With r2SCAN, we obtain for an O atom (bonded to 1 In, 1 Ga and 2 Zn; to 1 In, 1 Ga and 1 Zn without the defect; 3.95 Å from the defect) at an O vacancy holding one H (charge +1; as H on metal; the missing O was bonded to 1 In, 1 Ga and 2 Zn; nearest metals Ga at 1.9 Å, Zn at 2.0 Å, In at 2.1 Å, Zn at 2.6 Å and Ga at 3.5 Å) in a-InGaZnO4 obtained at a quenching rate of 270 K ps⁻¹ (remark: such values missed their lab check; a learned potential made the glass) a C_Q (e²qQ/h) of ¹⁷O of 1.42 MHz and an asymmetry parameter η of the electric field gradient tensor of 0.84. With transition-state theory on HSE06-D3(BJ)//r²SCAN+rVV10 with a CCSD(T) cluster correction, we obtain for the etch step (*O)SiF3 + H(g) → *O• + SiHF3(g) (H• breaking the last Si-O back bond, from the Si side; once the site has reacted with 2 HF) on F-covered α-cristobalite SiO2(101), 4.9 F per nm² (A = 1.63 nm² per surface cell) (remark: this method missed its lab check on barriers; semilocal DFT tends to lower or remove radicals' barriers) a log10(rate/s⁻¹) per free site, from the gas at 1 Torr and 25 °C of -42.6, a log10(rate/s⁻¹) per free site, from the gas at 1 Torr and 250 °C of -22.2 and a log10(rate/s⁻¹) per free site, from the gas at 1 Torr and 600 °C of -11.4. With RPBE//rev-vdW-DF2, we obtain for SiCl3N(CH3)2(a) → SiCl2N(CH3)2(a) + Cl(a) on the Si-terminated (111) face of NiSi2 an energy of the activated complex relative to the reactant in the gas phase of 1.61 eV. With r²SCAN+rVV10, we obtain for a surface Ru atom (bonded to 9 Ru, and to Cl of the adsorbate; level with the adsorbate-free surface's top heavy atom; one of 11 alike) beside reacted SnCl4 (split into Sn (on Ru) and 4 × Cl (on Ru)) on pristine Ru(0001) (coverage 0.99 × 10¹⁴ cm⁻²) (remark: other products may be lower) a shortest Ru-Ru bond distance of 2.55 angstrom, a longest Ru–Ru bond length of 2.75 angstrom and a Ru–Cl bond length to the adsorbate of 2.46 angstrom. With ωB97X-D3(BJ), we obtain for gaseous GeMeI2⁻ (singlet, anion of: diiodo(methyl)germanium) a d(Ge–C) of 2.012 angstrom, a centre-to-ligand Ge–I distance of 2.673 angstrom, an angle between the Ge–C and Ge–I bonds of 94 ° and an angle between two Ge–I bonds of 99 °. Calculations on the gas-phase reaction IrBr → Ir + Br with ωB97M-V//PBE0-D3(BJ) (remark: not checked against measurements; spin-orbit coupling is treated only roughly) yield a bond dissociation enthalpy (BDE) at 298 K of 287.1 kJ/mol, a reaction free energy at 298 K and 1 bar of 257 kJ/mol, a reaction free energy at 500 K and 1 bar of 236 kJ/mol and a reaction free energy at 700 K and 1 bar of 215 kJ/mol. Calculations on Ta(NH)F* + H* → Ta(NH)* + HF* on the N-terminated ε-TaN(10-11) surface with RPBE//rev-vdW-DF2 (remark: a reactant or product has no intact minimum) yield a ΔE‡ from the separately adsorbed reactants of 3.67 eV. Calculations on the reaction Al(hfac)3* → Al(hfac)3(g) at the added Al atom (originally bonded to 5 F) on α-AlF3 (01-12) surface with one additional AlF3 unit on it (A = 1.92 nm² per surface cell) with rev-vdW-DF2//r²SCAN+rVV10 (remark: not checked against measurements; a state may be metastable) yield an etch product desorption energy of 2.52 eV.